First-principles data

orthorhombic Ni1 Pd1 Si2 in Pmc2₁ | PBE | density of states within about 0.2 eV of the Fermi level 0.260 states/eV per atom
hexagonal Ag1 Cs5 S3 in P6̄2m | PBEsol (remark: doubtful: it includes the strain energy of another functional's geometry) | formation energy -0.8 eV per atom
trigonal Al1 As1 Ga2 Sb2 in P3m1, Te dopant on a Sb site (next to 3 Al and 1 Ga), 1 in 8 | PBEsol (remark: doubtful) | substitution energy 0.0 eV
calcite-type FeBO₃ | r²SCAN | largest spin moment on one atom 3.940 μB; vs experiment: ordered moment = 4.7 μB (for Fe, 77 K)